Simulation summary

ZrSe2Br2 [C2/m, #12], -3.6% isotropic strain within the (001) plane by rVV10 -> calculated direct gap E_g,dir 1.034 eV
ordered In0.5Al0.5N [P-4m2, #115], at a pressure of 3 GPa by PET-MAD-S 1.6 (machine-learned potential) -> average volume per atom 12.6 A^3/atom
AlZnPSe [R3m, #160], +1.6% isotropic strain within the (0001) plane by DFT-PBEsol -> strain energy 4.817 meV atom⁻¹, half-trace of the in-plane stress tensor (compression negative) 2.437 GPa
BaSnF6 (barium hexafluorostannate) [R-3m, #166] by SevenNet-l3i5 (machine-learned potential) (remark: without LO-TO splitting) -> maximum zone-center phonon frequency (no LO-TO splitting) 540 cm⁻¹
CsZnInBr5Cl [P1] by hybrid DFT (HSE06) -> avg. distance from Br to its 2 NNs 2.663 Å
BeTe (beryllium telluride) [F-43m, #216], +0.5% isotropic strain within the (111) plane by GFN1-xTB (tight binding) -> strain energy 0.705 meV atom⁻¹, half-trace of the in-plane stress tensor (compression negative) 1.045 GPa
Cr4N [Cmmm, #65] by DFT (r2SCAN) -> lowest ω_opt(Γ) (< 0 if imaginary) -87.64 cm⁻¹
HgMgSiGeAs4 [I-4, #82] by PET-OMat-S (machine-learned potential) -> elastic constant C44 36.49 GPa, highest phonon frequency at q = 0 for the cell used in the calculation 357.9 cm⁻¹, ΔH_mix relative to MgHgSi2As4 (I-4) and MgHgGe2As4 (I-4) -0.055 meV atom⁻¹, Poisson's ratio ν_H in the Hill approximation 0.287, polycrystalline P-wave velocity 4.194 km s⁻¹, speed of sound (shear waves, polycrystal) 2.291 km s⁻¹
YScB4 [Pmmm], 1 + 1 superlattice by DFT-PBEsol -> density of states within about 0.4 eV of the Fermi energy 0.327 states/eV per atom, shear modulus (VRH average) 173.1 GPa, aggregate Young's modulus Y (VRH) 395.4 GPa, orientationally averaged unscreened plasma frequency 5.024 eV, ρ × λ (directional average) 11.27 10⁻¹⁶ Ω m², Poisson's ratio ν_H in the Hill approximation 0.142
Al2Cu3ScO6 [P-3m1, #164] by DFT (LDA) (remark: doubtful: it includes the strain energy of another functional's geometry) -> formation energy from the elements -2.37 eV/atom
Ag2BaSiSe4 [I-42m, #121], +1% isotropic strain within the (001) plane by HISS (remark: without LO-TO splitting) -> maximum zone-center phonon frequency (no LO-TO splitting) 430 cm⁻¹
BiSr4Rb3KAs3 [I4mm, #107] by hybrid DFT (HSE06) -> highest phonon frequency at q = 0 for the cell used in the calculation 161.0 cm⁻¹, ΔH_mix relative to KRb3Sr4Bi4 (I4mm) and KRb3Sr4As4 (I4mm) 9.195 meV atom⁻¹
NbAl3 (niobium trialuminide) [R-3m, #166] by DFT-PBEsol -> density of states within about 0.4 eV of the Fermi energy 0.548 states/eV per atom, shear modulus (VRH average) 73.02 GPa, aggregate Young's modulus Y (VRH) 184.6 GPa, highest phonon frequency at q = 0 for the cell used in the calculation 347.1 cm⁻¹, Poisson's ratio ν_H in the Hill approximation 0.264, polycrystalline P-wave velocity 7.014 km s⁻¹
Al4GaN2As3 [R3m, #160] by PET-OMat-S (machine-learned potential) (remark: without LO-TO splitting) -> maximum zone-center phonon frequency (no LO-TO splitting) 668 cm⁻¹
enargite-type copper(I) tetrathiophosphate, -1.6% isotropic strain within the (001) plane by hybrid DFT (HSE06) -> calculated direct gap E_g,dir 2.538 eV
CsBrF6 (cesium hexafluorobromate(V)) [R-3m, #166] by hybrid DFT (HSE06) -> calculated electronic band gap 5.42 eV
Sn2Al3CuCa3 [P-62m, #189] by DFT (r2SCAN) -> ρ_ph(300 K) in the ab plane 35.99 μΩ·cm, 300 K lattice-scattering resistivity along c 34.14 μΩ·cm, λ_ep 0.297, electronic mean free path at T = 300 K 10.63 nm
RhAsSe [P213, #198], +1.5% isotropic strain within the (111) plane by hybrid DFT (HSE06) -> calculated electronic band gap 1.34 eV
Mo2Ti3 [R-3m, #166], -1% isotropic strain within the (0001) plane by r2SCAN-L -> average volume per atom 16.1 A^3/atom
Sr4SnTe5 [R-3m] by DFT-PBEsol -> average volume per atom 35.2 A^3/atom
SrZn3Ga [I4mm] by DFT (r2SCAN) (remark: without LO-TO splitting) -> maximum zone-center phonon frequency (no LO-TO splitting) 181 cm⁻¹
Ni2LaSrN2 [P-4m2, #115] by DFT (r2SCAN) -> density of states within about 0.2 eV of the Fermi energy 0.257 states/eV per atom, spin polarization ratio near the Fermi energy -64.14 %, maximum local spin moment 0.448 μ_B
MgGa2Se4 [R-3m], on the lattice of MgAl2Se4 by HSE06+D3 -> lowest ω_opt(Γ) (< 0 if imaginary) 32.78 cm⁻¹
AlB4N5 [R3m, #160], at a pressure of 10 GPa by GFN1-xTB (tight binding) -> average volume per atom 6.7 A^3/atom